DFT results

When the beta-Nb₂N(101̄0) surface (4.6 Å film) is calculated with DFT (r2SCAN), the workfunction is 3.52 eV. When TiTa₂NbC₄ [P2/m, monoclinic] is calculated with DFT (PBEsol), the DOS within ~0.4 eV of EF is 0.311 states/eV per atom. We ran PBE+D3(BJ) on HfSn₂Se₆ [C2/m, monoclinic] and found that its avg. interlayer spacing is 6.052 Å. We ran r2SCAN+D3(BJ) on a sheet of Sb₂S₃ [Pnma, orthorhombic] (2 layers) and found that its conduction band minimum below the vacuum level is 4.07 eV. When ordered W₀.₅Mo₀.₅S₀.₂₅Se₁.₇₅ [Pm, monoclinic] is calculated with r2SCAN+rVV10, the calculated largest gap near EF is 0.989 eV and the calculated E_LUMO − E_HOMO is 0.989 eV. When ordered Hf₀.₅Zr₀.₅Al₃ [I4mm, tetragonal] is calculated with DFT (PBEsol), the unit cell dimension a is 3.977 Å, the length of lattice vector c is 17.12 Å, the mass per unit volume is 5.294 g/cm3, the average nearest-neighbour interatomic distance is 2.813 Å and the minimum distance between any two atoms is 2.812 Å. When the GeSi₂N₄(010) surface [P2₁/m, monoclinic] (7.4 Å film) is calculated with DFT (PBE), the conduction band minimum below the vacuum level is 4.95 eV. We ran DFT (PBE) on YInSc₂Al₂N₆ [C2, monoclinic] and found that its average distance from Y to its 6 nearest neighbors is 2.331 Å and its average distance from In to its 6 nearest neighbors is 2.315 Å. We ran DFT (LDA) on the TiNiGeSi(100) surface [Pmn2₁, orthorhombic] (7.7 Å film) (remark: doubtful: it includes the strain energy of another functional's geometry) and found that its surface energy per unit area is 1.57 J/m^2. We ran revPBE on a sheet of CdI2-type NiO₂ (1 layer) and found that its conduction band minimum below the vacuum level is 6.74 eV. When the (110) surface of MnCoPd2 [Pmmm] (8.9 Å film) is calculated with DFT (PBE), the average nearest-neighbour interatomic distance is 2.568 Å, the film thickness measured between the outermost atomic centers is 6.788 Å and the minimum distance between any two atoms is 2.401 Å. When the (101) surface of Ir2ZnB2 [I4/mmm] (5.8 Å film) is calculated with LAK, the workfunction is 4.47 eV.